Simulation summary

Ar at the Σ19 (116)[1$\bar{1}$0] symmetric tilt grain boundary in bcc Mo, solute at the most compressed Mo site of the GB, 1 atom per 0.61 nm²
functional: r2SCAN
remark: this method missed its lab check
segregation energy from a substitutional site in bulk Mo (negative if bound): -1.73 eV